Calculated properties

formula  case  theory  remark  log k (base 10, k in s⁻¹) for the surface reaction from the adsorbed state at 250 °C
non-crystalline SiO2 with 4.1 surface OH groups per square nanometer  reaction Ru(tmm)(CO)3 → Ru(tmm)(CO)2* + CO (Ru(tmm)(CO)3 = tricarbonyl(trimethylenemethane)ruthenium) at a full inhibitor layer of butylphosphonic acid (bound by BuPO3H2 + OH* → PC4H10O3* + H2O; 3.4 per nm²), in-plane cell area 1.45 nm², pressure of the gas 10 Pa  transition-state theory on rev-vdW-DF2//r²SCAN+rVV10  not checked against measurements; from a constrained structure, not a true saddle; one patch of a glass that a learned potential made; the slab has a lower form; with estimated vibrations  -25.2